First-principles data

gold copper tin telluride (Au₂CuSnTe₄) in I4̄2m by r²SCAN+SOC -> energy of formation -0.11 eV per atom
Cd₆Se₄TeS in C222 by SevenNet-l3i5 (machine-learned potential) -> energy of formation -0.60 eV per atom
W₂RuCo intermetallic in P4/mmm by RPA@r²SCAN -> energy of formation 0.10 eV per atom
Ag2TlNbO4 in I-42m by SevenNet-l3i5 (machine-learned potential) -> energy of formation -1.24 eV per atom
HfMn2P2 in I4/mmm by optPBE-vdW -> energy of formation -0.76 eV per atom
cobalt nickel zirconium silicide (CoNiZrSi₂) in F222 by DFT (r2SCAN) -> energy of formation -0.78 eV per atom
titanium ruthenium germanide (TiRu₆Ge₆) in P6/mmm by PET-OMat-S (machine-learned potential) -> energy of formation -0.13 eV per atom
TaTiSn2Se8 in C2/m by OFR2 (remark: doubtful: it includes the strain energy of another functional's geometry) -> energy of formation -0.68 eV per atom